First-principles data

With r²SCAN+rVV10, we obtain for the (010) surface plane of orthorhombic LaI3 (Cmcm, no. 63) (I termination above 2 I) a cleavage energy per unit area of 15.3 meV/Å^2 and a mean tensile surface stress (τ11 + τ22)/2 of 0.0 N/m.
With r²SCAN+rVV10, we obtain for the (011) surface plane of triclinic C10H20CaN2O8S2 (P-1, no. 2) (O termination above 2 H) a cleavage energy per unit area of 31.3 meV/Å^2, an offset of occupied surface levels above the VB edge of 0.29 eV, an energy of the lowest unoccupied surface state below the CBM of 0.23 eV and a mean tensile surface stress (τ11 + τ22)/2 of 0.2 N/m.